First-principles data

* single Mo adatom on Cu-substituted Ta(110) (Cu in 1/4 of the top layer): RPBE (remark: not checked against measurements; the added element's arrangement is assumed) hopping diffusion barrier in the easiest direction 1.164 eV, barrier for exchange with a surface atom 0.631 eV
* single Co adatom on a single pseudomorphic layer of Pd on Mo(110): RPBE (remark: not checked against measurements; the added element's arrangement is assumed) hopping diffusion barrier in the easiest direction 0.304 eV
* single Mo adatom on a single pseudomorphic layer of W on Ru(0001): PBEsol (remark: not checked against measurements; the added element's arrangement is assumed) hopping diffusion barrier in the easiest direction 0.289 eV
* a single Cu adatom on Si(111), with one F on each top Si atom: PBEsol (remark: the same calculation in r2SCAN+rVV10 missed its lab check on barriers; the adatom is metastable, as it's lower once it enters or rearranges the surface; an idealized termination) hopping diffusion barrier in the easiest direction 0.017 eV
* isolated Ti adatom on Cu(100): PBEsol (remark: the same calculation in r2SCAN+rVV10 missed its lab check on barriers) hopping diffusion barrier in the easiest direction 0.550 eV, barrier for exchange with a surface atom 0.769 eV
* lone niobium adatom on monolayer MoS2: r2SCAN+rVV10 (remark: this method missed its lab check on barriers) hopping diffusion barrier in the easiest direction 0.686 eV
* a single Al adatom on bare NiAl(110): RPBE (remark: the same calculation in r2SCAN+rVV10 missed its lab check on barriers) hopping diffusion barrier in the easiest direction 0.241 eV, hopping diffusion barrier in the second easiest direction 0.515 eV
* N adatom on bare TiN(100): rev-vdW-DF2 (remark: the same calculation in r2SCAN+rVV10 missed its lab check on barriers) hopping diffusion barrier in the easiest direction 0.665 eV
* Ag adatom on bare AlN(10-10): r2SCAN+rVV10 (remark: this method missed its lab check on barriers) hopping diffusion barrier in the easiest direction 0.259 eV
* a single Mo adatom on Ag(111): PBEsol (remark: the same calculation in r2SCAN+rVV10 missed its lab check on barriers) hopping diffusion barrier in the easiest direction 0.037 eV
* single Cu adatom on W(110) with both in-plane lattice constants reduced by 1.5%: r2SCAN+rVV10 (remark: not checked against measurements) hopping diffusion barrier in the easiest direction 0.315 eV
* single Ta adatom on bare θ-TaN(0001), ending in Ta: r2SCAN+rVV10 (remark: this method missed its lab check on barriers; the program warned about an electronic state; the slab's magnetism may be an artefact) hopping diffusion barrier in the easiest direction 0.227 eV